Mg₃Ag₄Sn₂ in No. 12 was studied in r2SCAN, where its hyperbolic bandwidth equals 0.00 eV and its average interband ε₂ between 800 and 2500 nm equals 33.
NaCoHfS3 in P21/m was studied in r2SCAN, where its effective mass of electrons equals 1.70 mₑ.
PrNpO₄ in No. 166 was studied in r2SCAN shifted to the HSE06 gap, where its n∞ equals 2.26, its electronic dielectric constant equals 5.12, its n(589 nm) equals 2.39, its birefringence Δn at long wavelengths equals 0.047, its birefringence at a wavelength of 589 nm equals 0.091 and its photon energy hν at the 1 per micron onset of direct absorption equals 2.62 eV.
CuPtS₄ in No. 15 was studied in r2SCAN+rVV10, where its shortest S–S bond length equals 2.09 Å, its NN Cu–S separation equals 2.25 Å and its NN Pt–S separation equals 2.28 Å.
Ta₅Ru₆Al in No. 71 was studied in r2SCAN, where its L* value equals 78, its redness (a*) equals 2, its b* equals 0.00 and its C* equals 2.
K2Be(SeO4)2·2H2O in P21/c was studied in r2SCAN, where its V/N equals 13.3 Å³ per atom.
Within r2SCAN+U shifted to the HSE06 gap, GaSnMoO₆ in No. 102 is found to have a theoretical absorption onset relative to the band gap of 0.88 eV, a photon energy hν at the 10 per micron onset of direct absorption of 3.44 eV, a linear absorption coefficient (direct transitions, 589 nm) of 0.00 per μm and a photovoltaic efficiency limit of a 0.5 μm film from direct optical transitions of 6.0 %.
EuCd2Sb2 in P-3m1 was studied in r2SCAN+rVV10, where its elastic shear modulus equals 21.4 GPa, its Young's modulus E equals 55.6 GPa, its Poisson's ratio σ equals 0.30, its ρ_calc equals 7.04 g/cc, its bulk modulus equals 45.4 GPa and its universal elastic anisotropy (AU) equals 0.40.
Within r2SCAN, Ni8IrS8 in Fm-3m is found to have a Re(ε) at 633 nm of 0.24 and an ε2 at 633 nm of 23.
PdPt5Bi in P4/mmm was studied in r2SCAN, where its V/N equals 17.6 Å³ per atom.
Ba₈PtS₃I₄ in No. 166 was studied in r2SCAN+rVV10, where its average net Bader charge per Ba atom equals 1.29 e, its average net Bader charge per Pt atom equals -2.11 e, its average net Bader charge per S atom equals -1.55 e and its average net Bader charge per I atom equals -0.88 e.
Within r2SCAN, Cu₁₅Zn₄Si in No. 123 is found to have an unscreened free-electron (Drude) plasma energy of 7.55 eV, a minimum principal-axis bare plasma energy ħω_p,min of 7.15 eV, a position of the lowest plasmon resonance of 12.69 eV, a localized surface plasmon resonance quality factor −ε1/ε2 at 633 nm of 2.5, a fraction of incident sunlight absorbed by an opaque specimen of 19 % and a visible light transmission (VLT) through a 10 nm film of 44 %.
Ba₅Zn in No. 123 was studied in r2SCAN, where its V/N equals 55.2 Å³ per atom.
MgPdIn₄ in No. 140 was studied in r2SCAN, where its average atomic basin volume of magnesium from Bader analysis equals 6.9 Å^3, its average atomic basin volume of palladium from Bader analysis equals 23.7 Å^3 and its average atomic basin volume of indium from Bader analysis equals 25.7 Å^3.
CsCeGeSe₄ in No. 4 was studied in r2SCAN+rVV10, where its density of states effective mass for electrons equals 4.2 mₑ, its effective DOS Nc (T = 300 K) equals 2.2e+20 per cm³, its E(next same-spin CB) − E(lowest CB) equals 0.00 eV, its exchange splitting between the conduction band minima of the two spin channels equals 0.17 eV, its mdh* equals 13 mₑ and its effective valence band density of states (300 K) equals 1.2e+21 per cm³.
ScRhGa2 in Cmcm was studied in r2SCAN, where its electric field gradient Vzz at Sc equals -2.99 ×10²¹ V/m², its η of the EFG at Sc equals 0.71, its magnitude of the Sc quadrupole coupling constant equals 15.9 MHz, its highest-frequency Sc NQR line equals 3.23 MHz, its electric field gradient Vzz at Rh equals 4.00 ×10²¹ V/m² and its η of the EFG at Rh equals 0.96.
Ba4PdAu3 in Pmm2 was studied in r2SCAN, where its DOS(EF) equals 0.69 per eV per atom.
Sr3ScCrO6 in R-3c was studied in r2SCAN+U, where its average spin moment per Cr atom including induced moments equals 3 Bohr magnetons.
ScFe₁₀Si₂ in No. 71 was studied in r2SCAN, where its resistivity–mean free path product along the worst axis equals 17.4 ×10⁻¹⁶ Ω m² and its transport spin polarization equals 54 %.
Mg4IrIn3 in P4/mmm was studied in r2SCAN, where its number of electrons in occupied 5d states per Ir atom equals 8.7, its occupied Ir 5d band centre relative to EF equals -2.19 eV, its number of electrons in occupied 5s states per In atom equals 1.4, its occupied In 5s band centre relative to EF equals -5.48 eV, its number of electrons in occupied 5p states per In atom equals 2.7 and its occupied In 5p band centre relative to EF equals -3.08 eV.
Within r2SCAN, Ca₂IrGe₂ in No. 12 is found to have an unscreened free-electron (Drude) plasma energy of 2.87 eV, a minimum principal-axis bare plasma energy ħω_p,min of 1.89 eV, a position of the lowest plasmon resonance of 15.25 eV, a fraction of incident sunlight absorbed by an opaque specimen of 54 %, a visible light transmission (VLT) through a 10 nm film of 30 % and a hyperbolic bandwidth of 0.00 eV.
Zr5AgPb3 in P63/mcm was studied in r2SCAN, where its unscreened free-electron (Drude) plasma energy equals 2.60 eV, its minimum principal-axis bare plasma energy ħω_p,min equals 1.73 eV, its position of the lowest plasmon resonance equals 15.34 eV, its fraction of incident sunlight absorbed by an opaque specimen equals 48 %, its visible light transmission (VLT) through a 10 nm film equals 26 % and its hyperbolic bandwidth equals 0.00 eV.
Within r2SCAN, V₂CoNi₆ in No. 69 is found to have a resistivity–mean free path product along the worst axis of 31.6 ×10⁻¹⁶ Ω m².
K₂MoO₃(C₂O₄)·H₂O in No. 14 was studied in r2SCAN+U+rVV10, where its hole effective mass at 12° from the a* axis equals 25 mₑ and its hole effective mass along b equals 27 mₑ.